Computed values

formula & symmetry & theory & bulk elastic modulus [GPa] \\
\hline
1T-titanium(IV) selenide & P-3m1, #164 & revPBE+D3 & 53 \\